First-principles data

## AlN, Zr_{Al}–Ti_{Al} pair, charge +1, spin 1/2, about Cs symmetry, nucleus: Al with 4 N at 1.88 to 1.93 Å, 3.0 Å from the atom with the most spin
DD-PBE0 on HSE06 geometries results
remark: the isotropic part lacks core polarization
isotropic hyperfine parameter a for ²⁷Al: 23.1 MHz
²⁷Al dipolar hyperfine coupling b (A∥ = a_iso + 2b): 1.08 MHz